Computed values

According to r2SCAN+rVV10, the band of the bend of OH bonded to Si (mixed with the motion of the slab's own bonds; Si-O stretch of OH bonded to Si; the lower in wavenumber of 2 such; 2 modes per cell) at the reacting site before the step O-HfCl3* + N2H4 → O-HfCl2(NHNH2)* + HCl (earlier: HfCl4 binds at O-H and loses Cl as HCl) on SiO2(101) (α-cristobalite, 4.9 single silanols/nm²) (supercell cross-section 1.6 nm²) (remark: less sure, as it couples to atoms that were held) has a proportion of the band due to the named motion of 65 %.

According to r2SCAN+rVV10, the band of the rock of CH3 bonded to Pt (mixed with the bend of CH bonded to two C and Pt; 5 modes per cell) at the reacting site after the step Pt(MeCp)Me3 → Pt(MeCp)Me2* + Me* on bare (111)-oriented Ir (supercell cross-section 1.0 nm²) (remark: other bonds also changed, which the equation doesn't show; the product may have lower forms) has a proportion of the band due to the named motion of 70 %.

At the r2SCAN+rVV10 level, the band of the Hf-N stretch of N bonded to two C and Hf (mixed with the skeletal bend at N bonded to two C and Hf; one mode per cell) at the reacting site after the step N-Hf(NH2)(NMe2)2* + NH3 → N-Hf(NH2)2(NMe2)* + HNMe2 (earlier: Hf(NMe2)4 binds at N-H and loses NMe2 as HNMe2, then NH3 replaces the grafted group's NMe2 with NH2, releasing HNMe2) on β-Si3N4(0001) with 6.0 NH2 and 6.0 NH per nm² (1.5 nm² cell) (remark: the product may have lower forms; less sure, as it couples to atoms that were held) shows a proportion of the band due to the named motion of 37 %.

At the r2SCAN+rVV10 level, the band of the rock of CH3 bonded to Al (mixed with the Al-C stretch of CH3 bonded to Al; the higher in wavenumber of 2 such; one mode per cell) at the reacting site after the step AlMe3 → AlMe2* + Me* on bare (0001)-oriented Ru (supercell cross-section 1.0 nm²) (remark: the product may have lower forms) shows a proportion of the band due to the named motion of 52 %.